Simulation summary

At the RPBE + transition-state theory with a kT/h prefactor level, a regular Si-O bond near the interface of SiO2 on Si(001) (0.5 Å into the Si from interface 1, total charge 0, reaction: Si-O + H2 → Si-H + H-O) (remark: one path at one site in one model; not checked against measurements) shows a log10 kf (kf in s⁻¹, ZPE-corrected) at 125 °C of -11.9, a log10 kf (kf in s⁻¹, ZPE-corrected) at 400 °C of -1.5, a log10 of the ZPE-corrected reverse rate constant in s⁻¹ at 125 °C of 2.2 and a log10 of the ZPE-corrected reverse rate constant in s⁻¹ at 400 °C of 6.8.
According to HSE06 + transition-state theory with a kT/h prefactor, a Si dangling bond (backed by two Si and one Ge, a centre of the Pb family) near the interface of SiO2 on Si0.5Ge0.5(001) pseudomorphic to Si (0.9 Å into the Si0.5Ge0.5 from interface 1, total charge 0, reaction: Si-H + H′2 → Si-H′ + HH′) (remark: one path at one site in one model; this method missed its lab check) has a log10 kf (kf in s⁻¹, ZPE-corrected) at 125 °C of -18.3 and a log10 kf (kf in s⁻¹, ZPE-corrected) at 400 °C of -5.3.
At the HSE06 + transition-state theory with a kT/h prefactor level, near-interface O vacancy in Al2SiO5/GaN(0001) (3.0 Å into the amorphous Al2SiO5 from interface 1, the Ga face, (0001), of GaN against Al2SiO5, total charge +1, reaction: H in the O vacancy → the vacancy + H on a nearby anion) (remark: one path at one site in one model; not checked against measurements) shows a log10 kf (kf in s⁻¹, ZPE-corrected) at 125 °C of -11.3 and a log10 kf (kf in s⁻¹, ZPE-corrected) at 400 °C of -1.2.
At the HISS + transition-state theory with a kT/h prefactor level, a onefold-coordinated O atom bonded to a single Al near the interface of amorphous Al2O3 on monolayer MoS2 (0.9 Å into the amorphous Al2O3 from interface 2, total charge 0, reaction: O-H + H′2 → O-H′ + HH′) (remark: one path at one site in one model; not checked against measurements) shows a log10 kf (kf in s⁻¹, ZPE-corrected) at 125 °C of -11.1, a log10 kf (kf in s⁻¹, ZPE-corrected) at 400 °C of -1.0, a log10 of the ZPE-corrected reverse rate constant in s⁻¹ at 125 °C of -11.0 and a log10 of the ZPE-corrected reverse rate constant in s⁻¹ at 400 °C of -1.0.
According to HISS + transition-state theory with a kT/h prefactor, a regular Ge-O bond near the interface of GeO2 on Ge(001) (1.4 Å into the amorphous GeO2 from interface 1, total charge 0, reaction: Ge-O + H2 → Ge-H + H-O) (remark: one path at one site in one model; may include a change elsewhere in the stack; not checked against measurements) has a log10 kf (kf in s⁻¹, ZPE-corrected) at 125 °C of -8.3, a log10 kf (kf in s⁻¹, ZPE-corrected) at 400 °C of 0.6, a log10 of the ZPE-corrected reverse rate constant in s⁻¹ at 125 °C of -10.0 and a log10 of the ZPE-corrected reverse rate constant in s⁻¹ at 400 °C of -0.4.
According to RPBE + transition-state theory with a kT/h prefactor, a regular Si-O bond near the interface of orthorhombic Hf0.5Zr0.5O2(100) on amorphous SiO2 (0.1 Å into the amorphous SiO2 from interface 2, total charge 0, reaction: among the atoms of Si-O + H2, a step that breaks Si-O and H-H and forms Zr-O, Si-H and O-H) (remark: one path at one site in one model; a more direct path may be much lower; not checked against measurements) has a log10 kf (kf in s⁻¹, ZPE-corrected) at 125 °C of -25.2, a log10 kf (kf in s⁻¹, ZPE-corrected) at 400 °C of -9.4, a log10 of the ZPE-corrected reverse rate constant in s⁻¹ at 125 °C of 3.2 and a log10 of the ZPE-corrected reverse rate constant in s⁻¹ at 400 °C of 7.4.
At the HISS + transition-state theory with a kT/h prefactor level, an O vacancy near the Al2O3/As-terminated GaAs(001) interface (2.2 Å into the amorphous Al2O3 from interface 1, the upper As-terminated (001) face of GaAs against Al2O3, total charge +1, reaction: H in the O vacancy → the vacancy + H on a nearby anion) (remark: one path at one site in one model; an end point may not be fully relaxed; more than one step, with one saddle converged; not checked against measurements) shows a log10 kf (kf in s⁻¹, ZPE-corrected) at 125 °C of -14.7, a log10 kf (kf in s⁻¹, ZPE-corrected) at 400 °C of -3.2, a log10 of the ZPE-corrected reverse rate constant in s⁻¹ at 125 °C of 8.9 and a log10 of the ZPE-corrected reverse rate constant in s⁻¹ at 400 °C of 10.8.
At the HISS + transition-state theory with a kT/h prefactor level, an In dangling bond (back-bonded to two P and one O) near the Al2O3/In-terminated InP(001) interface (0.5 Å into the InP from interface 1, the upper cation-terminated (001) face of InP against Al2O3, total charge -1, reaction: In-H + H in a bond of the channel → bare In + H2) (remark: one path at one site in one model; the bonds that change differ from those named; not checked against measurements) shows a log10 kf (kf in s⁻¹, ZPE-corrected) at 125 °C of -0.6, a log10 kf (kf in s⁻¹, ZPE-corrected) at 400 °C of 5.2, a log10 of the ZPE-corrected reverse rate constant in s⁻¹ at 125 °C of -6.9 and a log10 of the ZPE-corrected reverse rate constant in s⁻¹ at 400 °C of 1.4.
According to r2SCAN + transition-state theory with a kT/h prefactor, a regular Si–N bond near the Si3N4/Al0.25Ga0.75N interface on the polar faces (1.1 Å into the amorphous Si3N4 from interface 2, the N face, (000-1), of Al0.25Ga0.75N against Si3N4, total charge 0, reaction: Si-N + HF → Si-F + H-N) (remark: one path at one site in one model; the bonds that change differ from those named; may include a change elsewhere in the stack; not checked against measurements) has a log10 kf (kf in s⁻¹, ZPE-corrected) at 125 °C of -26.4, a log10 kf (kf in s⁻¹, ZPE-corrected) at 400 °C of -10.1, a log10 of the ZPE-corrected reverse rate constant in s⁻¹ at 125 °C of -30.3 and a log10 of the ZPE-corrected reverse rate constant in s⁻¹ at 400 °C of -12.4.
At the r2SCAN + transition-state theory with a kT/h prefactor level, a Si dangling bond (backed by two Si and one O) near the interface of HfSiO4 on Si(001) (0.7 Å into the Si from interface 1, the upper (001) face of Si against HfSiO4, total charge 0, reaction: Si-H + HCl → Si-Cl + H2) (remark: one path at one site in one model; not checked against measurements) shows a log10 kf (kf in s⁻¹, ZPE-corrected) at 125 °C of 4.6 and a log10 kf (kf in s⁻¹, ZPE-corrected) at 400 °C of 8.2.
At the HSE06 + transition-state theory with a kT/h prefactor level, an oxygen vacancy close to the interface between amorphous SiO2 and (-201) β-Ga2O3 (1.7 Å into the β-Ga2O3 from interface 1, total charge +1, reaction: H in the O vacancy → the vacancy + H on a nearby anion) (remark: one path at one site in one model; an end point may not be fully relaxed; not checked against measurements) shows a log10 kf (kf in s⁻¹, ZPE-corrected) at 125 °C of -5.7, a log10 kf (kf in s⁻¹, ZPE-corrected) at 400 °C of 2.1, a log10 of the ZPE-corrected reverse rate constant in s⁻¹ at 125 °C of -5.8 and a log10 of the ZPE-corrected reverse rate constant in s⁻¹ at 400 °C of 2.1.
According to LC-ωPBE + transition-state theory with a kT/h prefactor, a dangling bond of Ge3≡Ge• type near the Ge(001)/Al2O3 interface (0.7 Å into the Ge from interface 1, the upper (001) face of Ge against Al2O3, total charge 0, reaction: Ge• + NH3 → Ge-NH2 + H) (remark: one path at one site in one model; the bonds that change differ from those named; the released atom ends up bonded, not free; a carrier stays in the bands, so the reacting atoms have another charge; not checked against measurements) has a log10 kf (kf in s⁻¹, ZPE-corrected) at 125 °C of -1.4, a log10 kf (kf in s⁻¹, ZPE-corrected) at 400 °C of 4.7, a log10 of the ZPE-corrected reverse rate constant in s⁻¹ at 125 °C of -7.2 and a log10 of the ZPE-corrected reverse rate constant in s⁻¹ at 400 °C of 1.2.
At the r2SCAN + transition-state theory with a kT/h prefactor level, a dangling bond on a Si atom back-bonded to three Si, near the interface between SiO2 and Si-strained Si0.75Ge0.25(001) (0.8 Å into the Si0.75Ge0.25 from interface 2, total charge 0, reaction: Si-H + NH3 → Si-NH2 + H2) (remark: one path at one site in one model; not checked against measurements) shows a log10 kf (kf in s⁻¹, ZPE-corrected) at 125 °C of 2.0, a log10 kf (kf in s⁻¹, ZPE-corrected) at 400 °C of 6.7, a log10 of the ZPE-corrected reverse rate constant in s⁻¹ at 125 °C of 1.3 and a log10 of the ZPE-corrected reverse rate constant in s⁻¹ at 400 °C of 6.3.
At the HISS + transition-state theory with a kT/h prefactor level, an O vacancy near the interface of SiO2 on both polar faces of 4H-SiC (2.6 Å into the amorphous SiO2 from interface 2, the C face, (000-1), of 4H-SiC against SiO2, total charge 0, reaction: Si-Si + H2 → Si-H + H-Si) (remark: one path at one site in one model; not checked against measurements) shows a log10 kf (kf in s⁻¹, ZPE-corrected) at 125 °C of -14.3, a log10 kf (kf in s⁻¹, ZPE-corrected) at 400 °C of -3.0, a log10 of the ZPE-corrected reverse rate constant in s⁻¹ at 125 °C of -34.8 and a log10 of the ZPE-corrected reverse rate constant in s⁻¹ at 400 °C of -15.1.
According to HSE06 + transition-state theory with a kT/h prefactor, an N dangling bond (backed by three Si) near the interface of Si3N4 on Si(111) (5.2 Å into the amorphous Si3N4 from interface 1, total charge 0, reaction: N-H + H′2 → N-H′ + HH′) (remark: one path at one site in one model; more than one step, with one saddle converged; not checked against measurements) has a log10 kf (kf in s⁻¹, ZPE-corrected) at 125 °C of -5.6, a log10 kf (kf in s⁻¹, ZPE-corrected) at 400 °C of 2.2, a log10 of the ZPE-corrected reverse rate constant in s⁻¹ at 125 °C of -5.6 and a log10 of the ZPE-corrected reverse rate constant in s⁻¹ at 400 °C of 2.2.
According to r2SCAN+rVV10 + transition-state theory with a kT/h prefactor, O-vacancy defect near the interface of an amorphous La2O3 film on amorphous SiO2 (1.2 Å into the amorphous SiO2 from interface 1, total charge 0, reaction: Si-Si + HF → Si-F + H-Si) (remark: one path at one site in one model; may include a change elsewhere in the stack; not checked against measurements) has a log10 kf (kf in s⁻¹, ZPE-corrected) at 125 °C of -4.6 and a log10 kf (kf in s⁻¹, ZPE-corrected) at 400 °C of 2.8.
According to RPBE + transition-state theory with a kT/h prefactor, a dangling bond on an N atom bonded to three Ga, near SiO2/polar-Al0.25Ga0.75N interfaces (0.9 Å into the Al0.25Ga0.75N from interface 2, the N face, (000-1), of Al0.25Ga0.75N against SiO2, total charge 0, reaction: N-H → bare N + H on a nearby anion) (remark: one path at one site in one model; not checked against measurements) has a log10 kf (kf in s⁻¹, ZPE-corrected) at 125 °C of 2.0 and a log10 kf (kf in s⁻¹, ZPE-corrected) at 400 °C of 6.7.
According to HISS + transition-state theory with a kT/h prefactor, a regular Si-O bond near the interface of SiO2 on relaxed Si0.25Ge0.75(001) (0.4 Å into the Si0.25Ge0.75 from interface 1, total charge 0, reaction: Si-O + H2 → Si-H + H-O) (remark: one path at one site in one model; not checked against measurements) has a log10 kf (kf in s⁻¹, ZPE-corrected) at 125 °C of -16.8 and a log10 kf (kf in s⁻¹, ZPE-corrected) at 400 °C of -4.4.
At the HISS + transition-state theory with a kT/h prefactor level, an oxygen vacancy close to the interface between amorphous Al2O3 and (-201) β-Ga2O3 (3.3 Å into the β-Ga2O3 from interface 1, total charge +2, reaction: H in the O vacancy + H on a nearby anion → the vacancy + H2) (remark: one path at one site in one model; not checked against measurements) shows a log10 kf (kf in s⁻¹, ZPE-corrected) at 125 °C of -7.3, a log10 kf (kf in s⁻¹, ZPE-corrected) at 400 °C of 1.2, a log10 of the ZPE-corrected reverse rate constant in s⁻¹ at 125 °C of 0.6 and a log10 of the ZPE-corrected reverse rate constant in s⁻¹ at 400 °C of 5.9.
At the r2SCAN + transition-state theory with a kT/h prefactor level, the oxygen vacancy (V_O) close to the interface of ZnO(11-20) with amorphous Al2O3 (3.8 Å into the ZnO from interface 1, total charge +2, reaction: H in the O vacancy + H on a nearby anion → the vacancy + H2) (remark: one path at one site in one model; not checked against measurements) shows a log10 kf (kf in s⁻¹, ZPE-corrected) at 125 °C of -11.9, a log10 kf (kf in s⁻¹, ZPE-corrected) at 400 °C of -1.5, a log10 of the ZPE-corrected reverse rate constant in s⁻¹ at 125 °C of 6.4 and a log10 of the ZPE-corrected reverse rate constant in s⁻¹ at 400 °C of 9.3.
According to HSE06 + transition-state theory with a kT/h prefactor, regular Ga–O bond, near-interface, Al2O3 on In0.5Ga0.5As(110) (0.0 Å into the amorphous Al2O3 from interface 1, the upper (110) face of In0.5Ga0.5As against Al2O3, total charge 0, reaction: Ga-O + H2 → Ga-H + H-O) (remark: one path at one site in one model; not checked against measurements) has a log10 kf (kf in s⁻¹, ZPE-corrected) at 125 °C of 5.3, a log10 kf (kf in s⁻¹, ZPE-corrected) at 400 °C of 8.7, a log10 of the ZPE-corrected reverse rate constant in s⁻¹ at 125 °C of 10.0 and a log10 of the ZPE-corrected reverse rate constant in s⁻¹ at 400 °C of 11.4.
At the HISS + transition-state theory with a kT/h prefactor level, an O vacancy near the interface of Al2O3 on Si(001) (6.7 Å into the amorphous Al2O3 from interface 1, the upper (001) face of Si against Al2O3, total charge +1, reaction: H in the O vacancy → the vacancy + H on a nearby anion) (remark: one path at one site in one model; not checked against measurements) shows a log10 kf (kf in s⁻¹, ZPE-corrected) at 125 °C of -18.5, a log10 kf (kf in s⁻¹, ZPE-corrected) at 400 °C of -5.4, a log10 of the ZPE-corrected reverse rate constant in s⁻¹ at 125 °C of 9.4 and a log10 of the ZPE-corrected reverse rate constant in s⁻¹ at 400 °C of 11.1.
According to r2SCAN + transition-state theory with a kT/h prefactor, a Si dangling bond (backed by one Ge, one O and one Si) near the interface of HfO2/SiO2 on Si0.5Ge0.5(001) strained to Si (0.7 Å into the Si0.5Ge0.5 from interface 1, the upper (001) face of Si0.5Ge0.5 against SiO2, total charge +1, reaction: Si-H + H in a bond of the channel → bare Si + H2) (remark: one path at one site in one model; the same calculation in HSE06 missed its lab check) has a log10 kf (kf in s⁻¹, ZPE-corrected) at 125 °C of 4.1, a log10 kf (kf in s⁻¹, ZPE-corrected) at 400 °C of 7.9, a log10 of the ZPE-corrected reverse rate constant in s⁻¹ at 125 °C of 3.9 and a log10 of the ZPE-corrected reverse rate constant in s⁻¹ at 400 °C of 7.8.
According to HSE06 + transition-state theory with a kT/h prefactor, a regular O atom near the interface of amorphous SiO2 on rutile SnO2(101) (0.8 Å into the amorphous SiO2 from interface 1, total charge +1, reaction: O-H → H on another O, sought towards the channel's middle) (remark: one path at one site in one model; a route with other bond changes is lower; not checked against measurements) has a log10 kf (kf in s⁻¹, ZPE-corrected) at 125 °C of -6.8, a log10 kf (kf in s⁻¹, ZPE-corrected) at 400 °C of 1.5, a log10 of the ZPE-corrected reverse rate constant in s⁻¹ at 125 °C of 2.6 and a log10 of the ZPE-corrected reverse rate constant in s⁻¹ at 400 °C of 7.0.